DFT results

HSE06 gives Va_Zr–P_Si in ZrSiO4 (#141) (in its lowest form at each charge) (remark: not checked against measurements) a relaxation volume at charge -3, Fermi level at the top of the valence band of 9.2 Å^3, a defect relaxation volume in charge state -3 at E_F = E_CBM of -4.0 Å^3, a strain derivative of the defect formation energy, dE_f/dε, for biaxial tension in the (001) plane, q = -3, E_F at the VBM of -158 meV/%, a lowest slope of formation energy vs. tensile strain among defect orientations, uniaxial stress along [100], charge -3, Fermi level at the valence band maximum of -96 meV/% and a max ∂E_form/∂ε for [100] uniaxial stress, tension positive, maximum taken over orientations, charge state q = -3, ε_F = VBM of -55 meV/%.